{"formula": "Si-rich a-SiN:H with 13 at.% H (Si52N56H16 model)", "case": "reaction Si-Si + HCl → Si-Cl + H-Si of one molecule with one Si-Si bond, at one representative 2.44 Å bond, attacked Si coordinated to 3 N and 1 Si, leaving Si coordinated to 3 N and 1 Si at 90°, 114° and 119° to that bond", "xc": "r2SCAN+rVV10", "remark": "barely checked against measurements; the glass is a bond-switching model; probably about 0.2 eV too low, to judge by coupled cluster on molecules", "barrier height ΔE‡ relative to the infinitely separated molecule and glass [eV]": 3.89, "E_a (from the molecule's lowest state next to the bond) [eV]": 0.06}
{"formula": "BPSG dielectric containing three boron and two phosphorus atoms per 14 silicon atoms (represented by Si28B6P4O75)", "case": "reaction B-O + HBr → B-Br + H-O of one molecule with one B-O bond, attack on B with 3 O ligands, at one bond of length 1.38 Å selected for a low TS, leaving O attached to 1 B and 1 Si at 127° relative to the bond", "xc": "rev-vdW-DF2 on r2SCAN+rVV10 geometries", "remark": "barely checked against measurements; the glass is a bond-switching model; probably about 0.2 eV too low, to judge by coupled cluster on molecules", "barrier height ΔE‡ relative to the infinitely separated molecule and glass [eV]": 0.72, "E_a (from the molecule's lowest state next to the bond) [eV]": 1.16}
{"formula": "vitreous SrTiO3", "case": "reaction Sr-O + NH3 → Sr-NH2 + H-O of one molecule with one Sr-O bond, lowest among the bonds of this kind examined", "xc": "PBE0-D3(BJ) on r2SCAN+rVV10 geometries", "remark": "barely checked against measurements; a learned potential made the glass; probably about 0.2 eV too low, to judge by coupled cluster on molecules; the search is unsure in glasses with a metal; the attacked bond doesn't fully break", "barrier height ΔE‡ relative to the infinitely separated molecule and glass [eV]": 0.17}
{"formula": "vitreous Nb2O5", "case": "reaction Nb-O + CH3OH → Nb-OCH3 + H-O of one molecule with one Nb-O bond, a single typical 1.83 Å bond between the attacked Nb (bound to 5 O) and the leaving O (bound to 2 Nb, bond angle 136°)", "xc": "r2SCAN+rVV10", "remark": "barely checked against measurements; a learned potential made the glass; other bonds change too; probably about 0.2 eV too low, to judge by coupled cluster on molecules; the search is unsure in glasses with a metal; the attacked bond doesn't fully break; includes a lasting rearrangement of the glass; the search may have missed a lower form", "barrier height ΔE‡ relative to the infinitely separated molecule and glass [eV]": 0.55}
{"formula": "amorphous GeSe", "case": "reaction Ge-Se + H2O → Ge-OH + H-Se of one molecule with one Ge-Se bond, lowest found in a search over such bonds", "xc": "PBE0-D3(BJ) on r2SCAN+rVV10 geometries", "remark": "barely checked against measurements; a learned potential made the glass; probably about 0.2 eV too low, to judge by coupled cluster on molecules", "barrier height ΔE‡ relative to the infinitely separated molecule and glass [eV]": 0.64}
{"formula": "amorphous InGaZnO4", "case": "reaction Ga-O + NH3 → Ga-NH2 + H-O of one molecule with one Ga-O bond, at one 2 Å bond picked for a low transition state, with the attacked Ga bonded to 5 O, and the leaving O to 2 Ga and 2 In at angles of 93°, 100° and 121° to the bond", "xc": "r2SCAN on r2SCAN+rVV10 geometries", "remark": "barely checked against measurements; a learned potential made the glass; other bonds change too; probably about 0.2 eV too low, to judge by coupled cluster on molecules; the search is unsure in glasses with a metal; the attacked bond doesn't fully break", "barrier height ΔE‡ relative to the infinitely separated molecule and glass [eV]": 0.61}
{"formula": "organosilicate glass (SiCOH) with one methyl group to each Si (modelled as Si22C22O33H66)", "case": "reaction Si-CH3 + HBr → Si-Br + CH4 of one molecule with one Si-CH3 bond, lowest found in a search over such bonds", "xc": "r2SCAN on r2SCAN+rVV10 geometries", "remark": "barely checked against measurements; the glass is a bond-switching model; probably about 0.2 eV too low, to judge by coupled cluster on molecules", "barrier height ΔE‡ relative to the infinitely separated molecule and glass [eV]": 1.28}
{"formula": "vitreous Zr2Al2O7", "case": "reaction Zr-O + H2 → Zr-H + H-O of one molecule with one Zr-O bond, for one 2.16 Å bond chosen as representative, with 6 O around the Zr under attack and 1 Al plus 2 Zr around the leaving O, at 117° and 125° to the bond", "xc": "r2SCAN on r2SCAN+rVV10 geometries", "remark": "barely checked against measurements; a learned potential made the glass; other bonds change too; probably about 0.2 eV too low, to judge by coupled cluster on molecules; the search is unsure in glasses with a metal; the attacked bond doesn't fully break", "barrier height ΔE‡ relative to the infinitely separated molecule and glass [eV]": 2.54, "E_a (from the molecule's lowest state next to the bond) [eV]": 1.58}
{"formula": "vitreous As2Se3", "case": "reaction As-Se + HF → As-F + H-Se of one molecule with one As-Se bond, scissile bond of 2.43 Å chosen to give a low-energy product, attacked As center 3-fold coordinated by Se, departing Se 2-fold by As with a bond angle of 88°", "xc": "r2SCAN on r2SCAN+rVV10 geometries", "remark": "barely checked against measurements; a learned potential made the glass; other bonds change too; probably about 0.2 eV too low, to judge by coupled cluster on molecules; the highest of 3 saddles", "barrier height ΔE‡ relative to the infinitely separated molecule and glass [eV]": 1.18, "E_a (from the molecule's lowest state next to the bond) [eV]": 1.48}
{"formula": "vitreous MgSiO3", "case": "reaction Si-O + H2 → Si-H + H-O of one molecule with one Si-O bond, at one 1.65 Å bond of the attacked SiO4 unit, selected for low transition-state energy, the leaving O bound to 1 Si and 2 Mg at 93° and 113° from the bond", "xc": "r2SCAN+rVV10", "remark": "barely checked against measurements; a learned potential made the glass; other bonds change too; probably about 0.2 eV too low, to judge by coupled cluster on molecules; the search is unsure in glasses with a metal; the highest of 2 saddles", "barrier height ΔE‡ relative to the infinitely separated molecule and glass [eV]": 1.60, "E_a (from the molecule's lowest state next to the bond) [eV]": 1.49}
{"formula": "amorphous TeO2", "case": "reaction Te-O + NH3 → Te-NH2 + H-O of one molecule with one Te-O bond, at one 2.12 Å bond picked for a low product, with the attacked Te bonded to 4 O, and the leaving O to 2 Te at an angle of 141° to the bond", "xc": "r2SCAN on r2SCAN+rVV10 geometries", "remark": "barely checked against measurements; a learned potential made the glass; probably about 0.2 eV too low, to judge by coupled cluster on molecules; the highest of 2 saddles", "barrier height ΔE‡ relative to the infinitely separated molecule and glass [eV]": 1.52}
{"formula": "fluorinated w-ZnO(10-10) (11.9 F/nm²)", "case": "ligand transfer F* + B(OCH3)3 → OCH3* + BF(OCH3)2, which hands OCH3 to a top Zn atom (originally bonded to 4 F and 1 O), 1.34 nm² surface cell", "xc": "r2SCAN+rVV10", "remark": "this method missed its lab check on barriers; a higher saddle may lie on the way; a lower path may exist; the saddle covers only a later part of the step; the surface is metastable, as it has a lower form", "transition state energy with respect to the separated reactants [eV]": -0.70}
{"formula": "densified vitreous SiO2", "case": "reaction Si-O + NH3 → Si-NH2 + H-O of one molecule with one Si-O bond, lowest among the bonds of this kind examined", "xc": "r2SCAN on r2SCAN+rVV10 geometries", "remark": "barely checked against measurements; the glass is a bond-switching model; probably about 0.2 eV too low, to judge by coupled cluster on molecules", "barrier height ΔE‡ relative to the infinitely separated molecule and glass [eV]": 0.51}
{"formula": "borosilicate glass with four B to 15 Si (modelled as Si30B8O72)", "case": "reaction Si-O + HCl → Si-Cl + H-O of one molecule with one Si-O bond, at one 1.63 Å bond picked for a low product, with the attacked Si bonded to 4 O, and the leaving O to 1 B and 1 Si at an angle of 137° to the bond", "xc": "r2SCAN on r2SCAN+rVV10 geometries", "remark": "barely checked against measurements; the glass is a bond-switching model; probably about 0.2 eV too low, to judge by coupled cluster on molecules", "barrier height ΔE‡ relative to the infinitely separated molecule and glass [eV]": 1.41, "E_a (from the molecule's lowest state next to the bond) [eV]": 0.49}
{"formula": "carbon-doped oxide (SiCOH) with one CH3 for every three Si (amorphous Si30C10O55H30 model)", "case": "reaction Si-O + H2S → Si-SH + H-O of one molecule with one Si-O bond, a single typical 1.62 Å bond between the attacked Si (bound to 4 O) and the leaving O (bound to 2 Si, bond angle 137°)", "xc": "r2SCAN+rVV10", "remark": "barely checked against measurements; the glass is a bond-switching model; probably about 0.2 eV too low, to judge by coupled cluster on molecules; the attacked bond doesn't fully break", "barrier height ΔE‡ relative to the infinitely separated molecule and glass [eV]": 1.84, "E_a (from the molecule's lowest state next to the bond) [eV]": 1.93}
{"formula": "a-Si:H with C_H = 10 at.% (simulation cell: H12Si108)", "case": "reaction Si-H + H2S → Si-SH + H2 of one molecule with one Si-H bond, typical bond of 1.49 Å, target Si with 1 H and 3 Si neighbours, departing H with 1 Si neighbours", "xc": "rev-vdW-DF2 on r2SCAN+rVV10 geometries", "remark": "barely checked against measurements; a learned potential made the glass; other bonds change too; some cells of the glass have a lower form; probably about 0.2 eV too low, to judge by coupled cluster on molecules", "barrier height ΔE‡ relative to the infinitely separated molecule and glass [eV]": 1.74}